Computed values

With CCSD(T)//ωB97X-D3(BJ), we obtain for the gas-phase dissociative ionization e⁻ + GaMeF → GaMe⁺ + F + 2 e⁻ (remark: not checked against measurements) a thermochemical threshold energy at 0 K of 11.89 eV.